DFT results

Formula & System & Functional & Remark & Quadrupole coupling C_Q of ¹⁷O [MHz] & Field-gradient asymmetry η \\
\hline
InGaZnO$_{4}$ in the amorphous phase & O atom (bonded to 2 In, 1 Ga and 1 Zn; 2.68 Å from the defect) at interstitial H (charge -1; as H on metal; nearest metals Zn at 1.6 Å, Ga at 1.8 Å, Ga at 2.7 Å, In at 3.1 Å and Ga at 3.3 Å) & r²SCAN & such values missed their lab check; a learned potential made the glass; usually not the lowest form at this charge & -3.07 & 0.28 \\